| compound | space group | system | functional | result |
|---|---|---|---|---|
| palladium telluride (Pd8Te) | - | (110)-oriented film, around 12 angstroms thick, outermost palladium swapped out for platinum | hybrid DFT (HSE06) | density of states within about 0.2 eV of the Fermi level 0.690 states/eV per atom |
| rhombohedral intermetallic Mg3Y4Bi(11-20) slab | R-3m | 10.6 Å thick layer | DFT (r2SCAN) | density of states within about 0.2 eV of the Fermi level 0.907 states/eV per atom |
| trigonal yttrium copper arsenide (YCu2As2) | P-3m1 | (11-20) slab, 8.1 Å thick layer | r2SCAN+SOC | density of states within about 0.2 eV of the Fermi level 0.467 states/eV per atom |
| zirconium oxide (Zr2O) | - | (010)-oriented film, around 8 angstroms thick, outermost zirconium swapped out for titanium | MS1 | density of states within about 0.2 eV of the Fermi level 0.426 states/eV per atom; spin polarisation near the Fermi level 26.58 %; largest spin moment on one atom 1.171 μB |
| monoclinic SnZrS2Te2 | Pm | nanosheet, 1-layer | r2SCAN+D3(BJ) | density of states within about 0.2 eV of the Fermi level 0.254 states/eV per atom |
| tetragonal barium cobalt nitride (BaCo2N2) | I4/mcm | (101) slab, 7.5 Å thick layer | DFT (r2SCAN) | density of states within about 0.2 eV of the Fermi level 0.453 states/eV per atom |
| BaVS3 | Cmc21 | (110) surface, 11.5 Å film | DFT (PBEsol) | density of states within about 0.2 eV of the Fermi level 0.632 states/eV per atom; spin polarisation near the Fermi level 73.85 %; largest spin moment on one atom 0.656 μB |
| Mg4NiCu2 | R-3m | - | hybrid DFT (HSE06) | density of states within about 0.2 eV of the Fermi level 0.349 states/eV per atom |